Computed values

With r2SCAN+rVV10, we obtain for Ge2 In2 S5 (#164) a volumetric mass density of 4.66 g/cm3, an energy above the convex hull of competing phases of 78 meV/atom and a cohesive energy per atom of 3.69 eV/atom.